Simulation summary

compound  functional  remark  result
amorphous Ge–Si–Se (10 at.% Ge, 37 at.% Si and 53 at.% Se)  r2SCAN with HSE06's shift  a learned potential made the glass; this method failed a lab check: Tauc gap, between like materials  computed Tauc gap 1.84 eV
amorphous Mg0.29Zr0.29Ti0.26La0.16Ox  r2SCAN  a learned potential made the glass  static dielectric constant 21.5
amorphous Hf0.62Ta0.38Ox  r2SCAN with HSE06's shift  a learned potential made the glass  computed Tauc gap 4.84 eV; refractive index at 633 nm 2.119
amorphous La31Si30Hf21Y18 oxide  r2SCAN+rVV10  a learned potential made the glass  density 5.752 g/cm³; Young's modulus 96.6 GPa; mean coordination of the cations 5.95; mean bond length 2.209 Å; formation energy -3.57 eV/atom